With DFT-r2SCAN, we obtain for a C–O defect pair (C$_{\mathrm{Si}}$–O$_{\mathrm{C}}$) in 3C-SiC (charge-state-specific ground-state geometry) (remark: not checked against measurements) a lowest principal elastic dipole moment at charge +1 and E$_{F}$ = E$_{v}$ (positive sign: defect expands the lattice) of -20.7 eV, a middle eigenvalue of the elastic dipole tensor, charge state +1, E$_{F}$ at the valence band maximum (positive for lattice expansion) of -20.7 eV and a P$_{1}$ in the +1 charge state for E$_{F}$ = E$_{v}$ (elastic dipole principal values ordered P$_{1}$ ≥ P$_{2}$ ≥ P$_{3}$, positive for dilatation of the crystal) of 7.2 eV.
Calculations on Y,Nb-codoped polar orthorhombic HfO$_{2}$ (Pca2₁) with 12.5% Y and 12.5% Nb on the cation sites (stress-free, Hf$_{24}$Y$_{4}$Nb$_{4}$O$_{64}$ SQS supercell, one configuration) with DFT-HSE06 (remark: not checked against measurements) yield a calculated electronic band gap (counting any defect levels) of 4.7 eV.
With RPBE//rev-vdW-DF2, we obtain for the reaction MoO2Cl2(g) + 5/2 Si2H6(g) → MoSi2(s) + SiCl2(g) + 2 SiO(g) + 15/2 H2(g) (remark: this method missed its lab check, putting depositions too far uphill) a ΔE$_{elec}$ of reaction of 1.68 eV, a reaction free energy ΔG(T = 200 °C, p$_{i}$ = 1 bar for each gas) of -2.47 eV, a reaction free energy ΔG(T = 300 °C, p$_{i}$ = 1 bar for each gas) of -3.25 eV and a reaction free energy ΔG(T = 400 °C, p$_{i}$ = 1 bar for each gas) of -4.04 eV.
With transition-state theory on ωB97M-V//r2SCAN+rVV10, we obtain for the reaction MeSO3H → O3SMe* + H* (by O-H scission, opening one of the surface's Si-O bonds; MeSO3H = methanesulfonic acid) on SiOCH, modeled as methylated amorphous SiO$_{2}$ with 2.8 Si-CH$_{3}$ and 1.4 OH per nm² (A = 1.45 nm², P = 10 Pa) (remark: r2SCAN+rVV10 missed its lab check on sticking probabilities; one patch of a glass that a learned potential made; the product can fall back, so it assumes a further step that takes 1 s; the slab may have a lower form; with estimated vibrations) a log10 of net reaction events per site per second at 150 °C, disregarding competing reactions of -19.0, a log10 of net reaction events per site per second at 250 °C, disregarding competing reactions of -18.1, a log10 of net reaction events per site per second at 350 °C, disregarding competing reactions of -17.5 and a log10 of net reaction events per site per second at 450 °C, disregarding competing reactions of -17.1.
With r2SCAN+rVV10, we obtain for Si(100)-(2×1):H (one H on each dimer atom) with 0.8 H per nm² replaced by Br (1.18 nm² surface cell) a number of broken back bonds per cell of 0.0.
Calculations on Hf replacing Y in cubic Y$_{2}$O$_{3}$ (at the 24d position, 6 × O at ⟨d⟩ = 2.28 Å, all Δμ = 0 relative to the elements) with rev-vdW-DF2 with HSE06 band edges (remark: a lower state may be missing; not checked against measurements) yield a midgap formation energy of -0.32 eV and a ground-state defect charge for E$_{F}$ − E$_{V}$ = E$_{g}$/2 of 1 e.
Calculations on SiGe (F-43m) with Bi replacing 3.7% of the Si atoms (8.7×10²⁰ cm⁻³) (atomically ordered alloy, neutral dopants on a regular lattice, r2SCAN cell of the dopant-free crystal, SOC off) with DFT-r2SCAN (remark: not checked against measurements; the Fermi level is uncertain) yield an E$_{F}$ − E$_{C}$ of 0.265 eV.
Calculations on a surface Al atom (bonded to 5 O; 1.1 Å below the adsorbate-free surface's top heavy atom; one of 2 alike) beside reacted NF3 (split into NO (with O from the slab, with no bond to the surface) and 3 × F (on Al)) on pristine α-Al$_{2}$O$_{3}$(0001) (surface coverage 0.73 nm⁻²) with HSE06 ΔSCF on r2SCAN+rVV10 geometries (remark: its lab check passed, but had no case like this; other products may be lower) yield an Al 2p3/2 core-level shift with respect to the substrate line of 0.13 eV.
Calculations on an N atom (bonded to N and O, and to Ni of the surface) of intact adsorbed N2O on bare NiAl(110) (coverage 1.08 per nm²) with r2SCAN ΔSCF on r2SCAN+rVV10 geometries (remark: not checked against measurements; at best metastable, as a reacted form is lower) yield a core-level N 1s binding-energy shift (relative to N bonded to N and O in gaseous N2O, after adding the adsorbate-free surface's work function) of -8.25 eV, an initial-state part of the N 1s shift (relative to N bonded to N and O in gaseous N2O, after adding the adsorbate-free surface's work function) of -2.77 eV and a final-state (screening) part of the N 1s shift (relative to N bonded to N and O in gaseous N2O, after adding the adsorbate-free surface's work function) of -5.48 eV.
With LC-ωPBE-D3(BJ)/SMD//B3LYP-D4, we obtain for the aqueous cleavage of the B-O bond of [B(OH)2F-OSiH3]⁻ (a cluster model of borosilicate glass) by water (3 further explicit waters, in pure water, dissociative path) (remark: this method missed its lab check; the change with temperature is unreliable) a log10(k$_{Eyring}$/s⁻¹) per bond at 80 °C in pure water of 1.0 and a log10(k$_{Eyring}$/s⁻¹) per bond at 160 °C in pure water of 1.7.
With r2SCAN ΔSCF on r2SCAN+rVV10 geometries, we obtain for a surface O atom (bonded to 3 Ti; accepting an H bond from F; 0.1 Å below the adsorbate-free surface's top heavy atom) beside reacted ClF3 (split into Cl (on Ti), 2 × F (on Ti) and HF (with H from the slab, with no bond to the surface)) on (111)-oriented TiN with O on every N site of the next growth layer and H attached to one of every three such O atoms (surface coverage 1.08 nm⁻²) (remark: its lab check passed, but had no case like this; an idealized termination; other products may be lower) an O 1s core-level binding energy (CLBE, Fermi-level reference, aligned to one measured peak) of 530.20 eV.
With PBEsol on rescaled r2SCAN geometries, we obtain for a free-standing 4.01 nm thick (110) film of Mo (space group Im-3m) (number of atomic layers N = 18) a N(E$_{F}$) of 0.641 states/(eV atom).
Calculations on the band of the symmetric N-H stretch of weakly hydrogen-bonded NH2 bonded to Si (4 modes per cell) at the reacting site after the step N-H* + MoF6 → N-MoF5* + HF on (0001)-oriented β-Si$_{3}$N$_{4}$ with 6.0 NH$_{2}$ and 6.0 NH surface species per nm² (cell area 1.5 nm²) with rev-vdW-DF2 (remark: such values missed their lab check in r2SCAN+rVV10; the product may have lower forms) yield an intensity-weighted mean harmonic frequency of 3413 cm-1.
With r2SCAN on r2SCAN+rVV10 geometries, we obtain for a C atom (in CH3N; bonded to 3 H and N) of the adsorbed product of the step NMe2* → NMe* + CH3* (earlier: NMe2 is adsorbed alone) on bare Ru(0001) surface (surface coverage 0.99 nm⁻²) (remark: the product may have lower forms) a C Bader charge (ground state) of 0.32 e, a Bader charge on C in the core-hole state, including the charge of the hole of -0.76 e and an adsorbate Bader electron gain in the core-hole state (overstates charge transfer) of 0.59.
Calculations on the conversion of adsorbed W(CO)$_{6}$ and adsorbed oxygen into adsorbed W(CO)$_{5}$ and adsorbed CO$_{2}$ on W(110) with harmonic transition-state theory on r2SCAN+rVV10//rev-vdW-DF2 (remark: the same calculation in rev-vdW-DF2 missed its lab check on barriers; DFT didn't follow the whole path) yield a log10(k$_{rev}$/s⁻¹) at 300 °C, per site at unit coverages of -28.5.
Calculations on gaseous Ni(CNMe) (name: (methyl isocyanide)nickel) with binary-encounter-Bethe (BEB) theory on Hartree-Fock orbitals with an ωB97M-V threshold (remark: not checked against measurements; its ionization threshold is unsure; Hartree-Fock's electronic state may differ from DFT's) yield a Maxwellian-averaged ionization rate coefficient at an electron temperature of 2 eV of 1.1e-15 m³/s, a Maxwellian-averaged ionization rate coefficient at an electron temperature of 3 eV of 4.4e-15 m³/s, a Maxwellian-averaged ionization rate coefficient at an electron temperature of 5 eV of 1.7e-14 m³/s and a Maxwellian-averaged ionization rate coefficient at an electron temperature of 10 eV of 6.5e-14 m³/s.
Calculations on the reaction SiClCH3* → CH3* + SiCl* on Si-terminated NbSi2(10-12) with r2SCAN+rVV10//rev-vdW-DF2 (remark: the same calculation in rev-vdW-DF2 missed its lab check; the surface itself rearranges) yield a barrier height from the adsorbed reactant to the transition state of 1.02 eV.
With DFT-HSE06, we obtain for missing O atom near the interface of amorphous Al$_{2}$O$_{3}$ with amorphous In$_{3}$GaZn$_{2}$O$_{8}$ (0.4 Å into the amorphous In3GaZn2O8 from interface 1, total charge +2, reaction: H in the O vacancy + H on a nearby anion → the vacancy + H2) (remark: one path at one site in one model; not checked against measurements) an E$_{a}$,fwd of 1.14 eV, a reverse activation energy of 0.56 eV and a ΔE$_{rxn}$ of 0.59 eV.
Calculations on NO* on Co/Si-terminated CoSi$_{2}$(110) with detailed balance with unit sticking on RPBE//rev-vdW-DF2 (remark: the same calculation in rev-vdW-DF2 missed its lab check on binding energies) yield a log10(k$_{des}$/s⁻¹) at 200 °C of -2.1, a log10(k$_{des}$/s⁻¹) at 300 °C of 1.0 and a log10(k$_{des}$/s⁻¹) at 400 °C of 3.2.
With DFT-PBEsol, we obtain for interstitial H at the coincidence interface of IrAl(110) with Ta-terminated WC-type TaN(0001) (one solute atom per 1.14 nm², matched at 9:16 surface cells, rotated by 5.9°, TaN strained by -0.4% and -4.2%) (remark: not checked against measurements; an idealized interface, with no sites tried inside the TaN) a minimum segregation energy over all sites, referenced to an interstitial site in bulk IrAl (negative = attractive) of -1.51 eV.
With binary-encounter-Bethe (BEB) theory on Hartree-Fock orbitals with an ωB97M-V threshold, we obtain for gaseous TeCl(NEtMe) (name: chloro(ethylmethylamido)tellurium) (remark: not checked against measurements) a σ$_{max}$ (total electron-impact ionization) of 18.0 Å² and an electron energy at the peak of the ionisation cross section of 69 eV.
With B3LYP-D4/C-PCM, we obtain for the fifth transition state in the aqueous cleavage of the Si-Si bond of Si(NH2)3-SiH3 (a cluster model of silicon-rich nitride) by HF (3 further explicit waters, etchant at 1 mol/L, associative path; at this point: Si-Si breaks) a Si–Si(leaving group) distance of 3.123 Å and an abs(ν$_{imag}$) of 179 cm-1.
Calculations on the gas-phase dissociation MeOH → CH2OH + H (parent molecule: methanol) with PBE0-D3(BJ)//ωB97X-D3(BJ) (remark: not checked against measurements) yield a BDE at 0 K of 3.91 eV.
With rev-vdW-DF2, we obtain for the conversion of adsorbed Ir(CH$_{2}$CHCHCH$_{2}$) and adsorbed oxygen into adsorbed Ir(CH$_{2}$CHCCH$_{2}$) and adsorbed OH on Ir(211) (remark: this method puts whole depositions too far uphill) a reaction energy for separately adsorbed reactants and products of 0.40 eV.